| crystal | symmetry | theory | enthalpy of formation [eV per atom] |
|---|---|---|---|
| triclinic Ba8 O32 Sr7 Zr1 | P1, #1 | r²SCAN | -2.11 |
| tetragonal Pb16Ti15RuO48 (lead titanium ruthenium oxide) | I4mm, #107 | r²SCAN | -2.45 |